First-principles data

Cr on Al's site in wurtzite AlN (P63mc) (charge 0, spin 3/2, about Cs symmetry, nucleus: Al with 4 N at 1.88 to 1.90 Å, 3.03 Å from the atom with the most spin, mean of 2 alike) was studied in DD-PBE0 on HSE06 geometries, where its e²qQ/h of ²⁷Al equals 1.88 MHz and its Voronoi spin population of the atom equals 0.004 electrons.